Simulation summary

r2SCAN meta-GGA predicts that LiLa3GeS7 (P63) has an average atomic basin volume of lithium from Bader analysis of 3.5 Å3, an average atomic basin volume of lanthanum from Bader analysis of 20.8 Å3, an average atomic basin volume of germanium from Bader analysis of 12.1 Å3 and an average atomic basin volume of sulfur from Bader analysis of 28.0 Å3. r2SCAN meta-GGA predicts that AlIr₂Co₂Hf₂Mg (P4̄m2) has an average atomic basin volume of magnesium from Bader analysis of 5.0 Å3, an average atomic basin volume of hafnium from Bader analysis of 12.5 Å3, an average atomic basin volume of cobalt from Bader analysis of 15.6 Å3, an average atomic basin volume of iridium from Bader analysis of 26.6 Å3 and an average atomic basin volume of aluminum from Bader analysis of 6.5 Å3. r2SCAN+U gives NpCd₂PbO₆ (R3) an average atomic basin volume of lead from Bader analysis of 20.6 Å3, an average atomic basin volume of cadmium from Bader analysis of 15.4 Å3, an average atomic basin volume of neptunium from Bader analysis of 14.2 Å3 and an average atomic basin volume of oxygen from Bader analysis of 14.2 Å3. r2SCAN meta-GGA predicts that Co₃Fe₄ (R3̄m) has an average atomic basin volume of iron from Bader analysis of 11.1 Å3 and an average atomic basin volume of cobalt from Bader analysis of 11.8 Å3. r2SCAN+rVV10 predicts that C₇H₁₁NOS (P1̄) has an average atomic basin volume of carbon from Bader analysis of 7.7 Å3, an average atomic basin volume of hydrogen from Bader analysis of 5.8 Å3, an average atomic basin volume of oxygen from Bader analysis of 17.4 Å3, an average atomic basin volume of nitrogen from Bader analysis of 12.7 Å3 and an average atomic basin volume of sulfur from Bader analysis of 27.1 Å3. r2SCAN meta-GGA gives SnGa₂Ti₃ (Cmmm) an average atomic basin volume of titanium from Bader analysis of 12.5 Å3, an average atomic basin volume of gallium from Bader analysis of 19.2 Å3 and an average atomic basin volume of tin from Bader analysis of 24.2 Å3. r2SCAN meta-GGA gives Pr₇Li₈Ge₁₀ (Cmmm) an average atomic basin volume of lithium from Bader analysis of 3.6 Å3, an average atomic basin volume of praseodymium from Bader analysis of 22.9 Å3 and an average atomic basin volume of germanium from Bader analysis of 33.2 Å3. r2SCAN+rVV10 gives BeTl₃Cl₅ (I4/mcm) an average atomic basin volume of thallium from Bader analysis of 29.3 Å3, an average atomic basin volume of beryllium from Bader analysis of 1.8 Å3 and an average atomic basin volume of chlorine from Bader analysis of 29.0 Å3. r2SCAN+rVV10 gives C9H7I2Mo (P-1) an average atomic basin volume of molybdenum from Bader analysis of 14.8 Å3, an average atomic basin volume of carbon from Bader analysis of 10.3 Å3, an average atomic basin volume of hydrogen from Bader analysis of 6.9 Å3 and an average atomic basin volume of iodine from Bader analysis of 44.6 Å3. r2SCAN+rVV10 predicts that NbTa₂Se₂S₄ (Cm) has an average atomic basin volume of tantalum from Bader analysis of 13.0 Å3, an average atomic basin volume of niobium from Bader analysis of 13.1 Å3, an average atomic basin volume of selenium from Bader analysis of 26.0 Å3 and an average atomic basin volume of sulfur from Bader analysis of 23.8 Å3. r2SCAN+rVV10 predicts that UTl₅Te₄ (C2/m) has an average atomic basin volume of thallium from Bader analysis of 31.0 Å3, an average atomic basin volume of uranium from Bader analysis of 24.4 Å3 and an average atomic basin volume of tellurium from Bader analysis of 41.0 Å3. r2SCAN meta-GGA predicts that Sc₃MgS₄ (I4/mmm) has an average atomic basin volume of magnesium from Bader analysis of 5.5 Å3, an average atomic basin volume of scandium from Bader analysis of 10.8 Å3 and an average atomic basin volume of sulfur from Bader analysis of 25.9 Å3. r2SCAN meta-GGA gives Rh₅TaSc₄ (P4/mmm) an average atomic basin volume of scandium from Bader analysis of 10.1 Å3, an average atomic basin volume of tantalum from Bader analysis of 13.8 Å3 and an average atomic basin volume of rhodium from Bader analysis of 22.1 Å3. r2SCAN meta-GGA predicts that Ir₂Rh₄Sc₂C (I4/mmm) has an average atomic basin volume of scandium from Bader analysis of 9.4 Å3, an average atomic basin volume of rhodium from Bader analysis of 15.9 Å3, an average atomic basin volume of iridium from Bader analysis of 18.2 Å3 and an average atomic basin volume of carbon from Bader analysis of 6.8 Å3. r2SCAN+rVV10 predicts that InMg₃Te₄ (I4̄2m) has an average atomic basin volume of magnesium from Bader analysis of 7.7 Å3, an average atomic basin volume of indium from Bader analysis of 30.2 Å3 and an average atomic basin volume of tellurium from Bader analysis of 57.1 Å3. r2SCAN meta-GGA predicts that hillite (Ca₂Zn(PO₄)₂·2H₂O) has an average atomic basin volume of calcium from Bader analysis of 11.8 Å3, an average atomic basin volume of zinc from Bader analysis of 8.8 Å3, an average atomic basin volume of hydrogen from Bader analysis of 1.2 Å3, an average atomic basin volume of phosphorus from Bader analysis of 2.8 Å3 and an average atomic basin volume of oxygen from Bader analysis of 14.2 Å3. r2SCAN meta-GGA gives HfZnGa6 (P4/mmm) an average atomic basin volume of hafnium from Bader analysis of 15.4 Å3, an average atomic basin volume of zinc from Bader analysis of 14.3 Å3 and an average atomic basin volume of gallium from Bader analysis of 17.4 Å3. r2SCAN meta-GGA gives HoZnSn2 (P4/nmm) an average atomic basin volume of holmium from Bader analysis of 17.6 Å3, an average atomic basin volume of zinc from Bader analysis of 17.4 Å3 and an average atomic basin volume of tin from Bader analysis of 28.2 Å3. r2SCAN meta-GGA predicts that In₂Ir₃La₅ (I2₁3) has an average atomic basin volume of lanthanum from Bader analysis of 24.1 Å3, an average atomic basin volume of iridium from Bader analysis of 31.0 Å3 and an average atomic basin volume of indium from Bader analysis of 26.2 Å3. r2SCAN meta-GGA gives Ag5In (Amm2) an average atomic basin volume of silver from Bader analysis of 18.0 Å3 and an average atomic basin volume of indium from Bader analysis of 18.6 Å3. r2SCAN+rVV10 gives PaCa₂Rb₃S₆ (C2/m) an average atomic basin volume of rubidium from Bader analysis of 27.5 Å3, an average atomic basin volume of calcium from Bader analysis of 13.6 Å3, an average atomic basin volume of protactinium from Bader analysis of 18.8 Å3 and an average atomic basin volume of sulfur from Bader analysis of 33.8 Å3. r2SCAN meta-GGA predicts that Mn₄ScP₂ (P4₂/mnm) has an average atomic basin volume of scandium from Bader analysis of 10.9 Å3, an average atomic basin volume of manganese from Bader analysis of 11.7 Å3 and an average atomic basin volume of phosphorus from Bader analysis of 18.5 Å3. r2SCAN+rVV10 gives C₉H₆FNO₃S (P1̄) an average atomic basin volume of carbon from Bader analysis of 10.4 Å3, an average atomic basin volume of hydrogen from Bader analysis of 6.2 Å3, an average atomic basin volume of oxygen from Bader analysis of 16.6 Å3, an average atomic basin volume of nitrogen from Bader analysis of 14.8 Å3, an average atomic basin volume of sulfur from Bader analysis of 5.5 Å3 and an average atomic basin volume of fluorine from Bader analysis of 14.8 Å3. r2SCAN+U gives V₄SnLi₃O₁₂ (P1) an average atomic basin volume of lithium from Bader analysis of 3.0 Å3, an average atomic basin volume of tin from Bader analysis of 9.9 Å3, an average atomic basin volume of vanadium from Bader analysis of 6.9 Å3 and an average atomic basin volume of oxygen from Bader analysis of 12.6 Å3.